lithium titanium pyrophosphate (LiTiP2O7) [P2_1] by r2SCAN+U and HSE06 → static relative permittivity 6.8
La3Bi5O12 [I-43m], at T = 600 K by r2SCAN → 50% thermal conductivity accumulation frequency at 100 nm grain size 29 cm^-1, 90% thermal conductivity accumulation frequency at 100 nm grain size 127 cm^-1
Bi4Te5Se [C2/m] by r2SCAN+SOC (remark: The undoped crystal's own electrons and holes change the coefficient by 10 μV/K or more up to 10²¹ per cm³ at 300 K, up to 10²¹ at 600 K and up to 10²¹ at 900 K, and the second set's often at heavier doping and lower temperature too. Those values, of which some even have their sign reversed, hang on the overlap, and on giving electrons and holes the same relaxation time. r2SCAN can close a real gap. HSE06 gives these bands no gap) → intrinsic charge-carrier density (n_i, 300 K) 2.2e+20 cm⁻³, intrinsic charge-carrier density (n_i, 600 K) 3e+20 cm⁻³, intrinsic charge-carrier density (n_i, 900 K) 4.1e+20 cm⁻³
Ba2Bi2O2S3 [C2/m] by HSE06 → ε_∞ 6.71, refractive index 2.59, double refraction 0.794, below-gap reflectance 0.196, electronic part of the polarisability (α_el) 34.4 Å³ per formula unit
Eu2GeSe4 [P2_1] by r2SCAN+rVV10 → net spin moment 2.00 μB/atom
Li2AgSn [F-43m] by PBEsol+SOC → resistivity ρ at 300 K 9.0 μΩ-cm
Mg5NiO6 [C2/m] by r2SCAN+U → rms vibrational amplitude of O in the a direction at 298 K 0.063 angstrom, RMS atomic displacement (O, b axis, 298 K) 0.063 angstrom, √⟨u_c²⟩ of O at 298 K 0.063 angstrom
SrIr2O6 [P-31m] by r2SCAN → first moment of the normalized strontium partial phonon density of states 124 cm^-1, first moment of the normalized iridium partial phonon density of states 191 cm^-1, first moment of the normalized oxygen partial phonon density of states 452 cm^-1
CrSnAsO6 [P4_2nm] by r2SCAN+U → vibrational free energy at 50 K 80 meV atom⁻¹, vibrational free energy at 100 K 79 meV atom⁻¹, vibrational free energy at 200 K 73 meV atom⁻¹, vibrational free energy at 298 K 61 meV atom⁻¹, vibrational free energy at 600 K -8 meV atom⁻¹, vibrational free energy at 1000 K -155 meV atom⁻¹
rock-salt PbSe [Fm-3m] by r2SCAN+rVV10 → constant-volume specific heat capacity at 298 K 0.172 J/(g K)
InGa2Sb3 [Cc] by r2SCAN and r2SCAN+rVV10 → ε_∞ 15.7, ionic dielectric constant 1.45, refractive index 3.96, double refraction 0.002, below-gap reflectance 0.356, electronic part of the polarisability (α_el) 36.1 Å³ per formula unit
calcium tetraborate (CaB4O7) [Pmn2_1] by r2SCAN → first moment of the normalized calcium partial phonon density of states 163 cm^-1, first moment of the normalized boron partial phonon density of states 860 cm^-1, first moment of the normalized oxygen partial phonon density of states 609 cm^-1
Sc3AsTe3 [P2_1/m] by r2SCAN+SOC (remark: The undoped crystal's own electrons and holes change the coefficient by 10 μV/K or more up to 10²⁰ per cm³ at 300 K, up to 10²¹ at 600 K and up to 10²¹ at 900 K, and the second set's often at heavier doping and lower temperature too. Those values, of which some even have their sign reversed, hang on the overlap, and on giving electrons and holes the same relaxation time. r2SCAN can close a real gap) → undoped σ/τ along the least conducting axis at 300 K 28 ×10¹⁸ per Ω m s, undoped σ/τ along the least conducting axis at 600 K 30 ×10¹⁸ per Ω m s, undoped σ/τ along the least conducting axis at 900 K 31 ×10¹⁸ per Ω m s
Sc3FeC4 [Immm] by r2SCAN → mean Sc on-site force constant 204 N/m, mean Fe on-site force constant 214 N/m, mean C on-site force constant 256 N/m
Cs2TeO3 [P321], electrons by HSE06+SOC → Seebeck coefficient α for a doping density of 1e+18/cm³ at 600 K -704 μV/K, Seebeck coefficient α for a doping density of 1e+19/cm³ at 600 K -506 μV/K, Seebeck coefficient α for a doping density of 1e+20/cm³ at 600 K -310 μV/K, Seebeck coefficient α for a doping density of 1e+21/cm³ at 600 K -128 μV/K
HgC4N3H5Cl2 [P2_1/m], conduction-band electrons by r2SCAN+SOC → Seebeck coefficient α for a doping density of 1e+18/cm³ at 600 K -606 μV/K, Seebeck coefficient α for a doping density of 1e+19/cm³ at 600 K -409 μV/K, Seebeck coefficient α for a doping density of 1e+20/cm³ at 600 K -220 μV/K, Seebeck coefficient α for a doping density of 1e+21/cm³ at 600 K -80 μV/K
Y2Cu2In [P4/mbm] by r2SCAN → phonon energy at which the cumulative resistivity at 77 K reaches 50% of its total 11 meV
Ni3MnS4 [P-43m] by r2SCAN → mean Ni on-site force constant 141 N/m, mean Mn on-site force constant 317 N/m, mean S on-site force constant 165 N/m
KAgSe [P4/nmm], positive charge carriers (holes) by r2SCAN+SOC (remark: The undoped crystal's own electrons and holes change the coefficient by 10 μV/K or more up to 10¹⁸ per cm³ at 900 K, and the second set's often at heavier doping and lower temperature too. Those values hang on the gap, and on giving electrons and holes the same relaxation time. r2SCAN usually makes a gap too narrow. HSE06 gives these bands a gap of 1.34 eV) → Seebeck coefficient α for a doping density of 1e+18/cm³ at 300 K 546 μV/K, Seebeck coefficient α for a doping density of 1e+19/cm³ at 300 K 349 μV/K, Seebeck coefficient α for a doping density of 1e+20/cm³ at 300 K 167 μV/K, Seebeck coefficient α for a doping density of 1e+21/cm³ at 300 K 66 μV/K
Sr2As6O11 [P1], positive charge carriers (holes) by r2SCAN+SOC → max. power factor/τ (T = 300 K) 4.9 ×10¹⁰ W/(m K² s), max. power factor/τ (T = 600 K) 6.9 ×10¹⁰ W/(m K² s), max. power factor/τ (T = 900 K) 7.3 ×10¹⁰ W/(m K² s)
Y4TiO4Se4 [C2/m] by r2SCAN → heat of formation -2.94 eV per atom
rhombohedral antimony telluride by r2SCAN+rVV10 → pressure coefficient of the highest-frequency mode 1.9 cm-1/GPa, Grüneisen parameter of the highest-frequency mode 0.31, γ_min for phonon modes with ω ≥ 50 cm-1 0.1, K_0 28 GPa; vs measured: bulk modulus = 44.8 GPa (single crystal)
CdZnO2 [Pmn2_1] by r2SCAN → distance to the convex hull 66 meV atom⁻¹, cohesive energy 3.44 eV per atom, mass density 6.31 g/cm3
Sr2CaP2 [Cmc2_1] by r2SCAN+rVV10 and r2SCAN → Fröhlich coupling constant α for electrons 1.28, polaron binding energy for electrons 40 meV, electron polaron effective mass 0.57 m_e, hole Fröhlich parameter α_h 1.63, binding energy E_pol of a hole polaron 52 meV, hole effective mass including the polaron correction 0.90 m_e